## interstitial F at the Si-terminated CoSi2(111)/N-terminated WC-type TaN(0001) coincidence interface, ground-state interstitial site, one solute per 0.86 nm² of interface, 7:12 surface-cell match, rotation angle 10.9°, TaN under -2.2% and -2.2% in-plane strain
r²SCAN results
remark: not checked against measurements; an idealized interface, with no sites tried inside the TaN; a lower structure may exist; the clean interface may be only metastable
segregation energy from an interstitial site in bulk CoSi2 (negative if bound): -1.95 eV

## interstitial O at the coincidence interface of Si-terminated CoSi2(111) with bcc Ta(110), 1.22 nm² of interface per solute atom, supercell with 5:8 surface cells, rotation angle 24.7°, in-plane strains in Ta of 0.5% and -1.5%
r²SCAN results
remark: not checked against measurements; an idealized interface, with no sites tried inside the Ta
segregation energy from an interstitial site in bulk CoSi2 (negative if bound) (most stable site): -2.86 eV

## O (interstitial) at the CoSi2(111)∥Ti(0001) coincidence interface (CoSi2 termination: Si), 0.86 nm² of interface per solute atom, supercell with 7:12 surface cells, rotation angle 10.9°, in-plane strains in Ti of -2.2% and -2.2%
GGA-PBEsol results
remark: not checked against measurements; an idealized interface, with no sites tried inside the Ti; the partner has distorted; the interface was relaxed in a higher electronic state
segregation energy from an interstitial site in bulk CoSi2 (negative if bound) (most stable site): -4.87 eV

## interstitial H at the coincidence interface of Si-terminated CoSi2(111) with two sheets of graphene, 1 solute atom/1.10 nm², supercell matching 3:7 surface cells, rotation θ = 10.9°, ε(graphene) = 0.1%, 0.1%
rev-vdW-DF2 results
remark: not checked against measurements; an idealized interface, with no sites tried inside the graphene
segregation energy from an interstitial site in bulk CoSi2 (negative if bound) (most stable site): -1.25 eV

## interstitial N at the coincidence interface of Si-terminated CoSi2(111) with β-Si3N4(0001), 1 solute per 0.49 nm², 4:1 surface unit cell match, twist angle 0°, Si3N4 strain -1.2% and -1.2%
RPBE results
remark: not checked against measurements; an idealized interface, with no sites tried inside the Si3N4
segregation energy from an interstitial site in bulk CoSi2 (negative if bound) (most stable site): -1.72 eV

## interstitial F at the Σ11 (113)[1-10] symmetric tilt grain boundary in fluorite CoSi2, interstitial site of lowest energy, 1 impurity atom per 0.94 nm²
r²SCAN results
remark: not checked against measurements
segregation energy from an interstitial site in bulk CoSi2 (negative if bound): -2.79 eV

## interstitial F at the coincidence interface of Si-terminated CoSi2(111) with N-terminated wurtzite AlN(000-1), 1 solute per 1.10 nm², 9:13 surface unit cell match, twist angle 13.9°, AlN strain 0.7% and 0.7%
r²SCAN results
remark: not checked against measurements; an idealized interface, with no sites tried inside the AlN
segregation energy from an interstitial site in bulk CoSi2 (negative if bound) (most stable site): -3.07 eV